Calculations on K6SrI8 (Fm-3m) (temperature: 300) with Boltzmann equation in the hybrid HSE06 yield a mean width of the phonons, as a share of their frequency, at 300 K by the Boltzmann equation in HSE06 of 8.48 %.
Calculations on VO (Pmmn) (temperature: 300) with Boltzmann equation in the hybrid HSE06 yield a mean width of the phonons, as a share of their frequency, at 300 K by the Boltzmann equation in HSE06 of 0.59 % and a share of the lattice thermal conductivity that is tunnelling between modes at 300 K by the Boltzmann equation in HSE06 of 0.19 %.
Calculations on ilmenite-type MgMnO₃ (temperature: 300, grain: 20) with Boltzmann equation in the hybrid HSE06 yield a mean width of the phonons, as a share of their frequency, at 300 K by the Boltzmann equation in HSE06 of 0.87 % and a share of the lattice thermal conductivity that is tunnelling between modes at 300 K by the Boltzmann equation in HSE06 of 1.48 %.
Calculations on Bi2Ta3Nb3S12 (P-62m) (temperature: 300) with Boltzmann equation in the hybrid HSE06 yield a mean width of the phonons, as a share of their frequency, at 300 K by the Boltzmann equation in HSE06 of 0.60 % and a share of the lattice thermal conductivity that is tunnelling between modes at 300 K by the Boltzmann equation in HSE06 of 1.84 %.
Calculations on Ni(BrO₃)₂ (P3) (temperature: 300) with Boltzmann equation in the hybrid HSE06 yield a mean width of the phonons, as a share of their frequency, at 300 K by the Boltzmann equation in HSE06 of 6.00 % and a share of the lattice thermal conductivity that is tunnelling between modes at 300 K by the Boltzmann equation in HSE06 of 37.00 %.
With Boltzmann equation in the hybrid HSE06, we obtain for NdCrOSeS (C2/m) (temperature: 300) a mean width of the phonons, as a share of their frequency, at 300 K by the Boltzmann equation in HSE06 of 0.91 % and a share of the lattice thermal conductivity that is tunnelling between modes at 300 K by the Boltzmann equation in HSE06 of 1.75 %.
With Boltzmann equation in the hybrid HSE06, we obtain for HgGaAlSiAs4 (I-4) (temperature: 300, grain: 50) a mean width of the phonons, as a share of their frequency, at 300 K by the Boltzmann equation in HSE06 of 0.77 % and a share of the lattice thermal conductivity that is tunnelling between modes at 300 K by the Boltzmann equation in HSE06 of 0.86 %.
Calculations on Co4Cr2O9 (P-3c1) (temperature: 300) with Boltzmann equation in the hybrid HSE06 yield a mean width of the phonons, as a share of their frequency, at 300 K by the Boltzmann equation in HSE06 of 0.34 % and a share of the lattice thermal conductivity that is tunnelling between modes at 300 K by the Boltzmann equation in HSE06 of 1.06 %.
Calculations on MnCN2 (R-3m) (temperature: 300) with Boltzmann equation in the hybrid HSE06 yield a mean width of the phonons, as a share of their frequency, at 300 K by the Boltzmann equation in HSE06 of 2.80 % and a share of the lattice thermal conductivity that is tunnelling between modes at 300 K by the Boltzmann equation in HSE06 of 5.00 %.
With Boltzmann equation in the hybrid HSE06, we obtain for RbAgCuTaTe4 (Ama2) (temperature: 300) a mean width of the phonons, as a share of their frequency, at 300 K by the Boltzmann equation in HSE06 of 17.91 %.
With Boltzmann equation in the hybrid HSE06, we obtain for V₂SiO₄ (Fd3̄m) (temperature: 300) a mean width of the phonons, as a share of their frequency, at 300 K by the Boltzmann equation in HSE06 of 0.70 % and a share of the lattice thermal conductivity that is tunnelling between modes at 300 K by the Boltzmann equation in HSE06 of 2.00 %.
With Boltzmann equation in the hybrid HSE06, we obtain for Co₄Nb₂O₉ (P3̄c1) (temperature: 300) a mean width of the phonons, as a share of their frequency, at 300 K by the Boltzmann equation in HSE06 of 3.59 % and a share of the lattice thermal conductivity that is tunnelling between modes at 300 K by the Boltzmann equation in HSE06 of 18.56 %.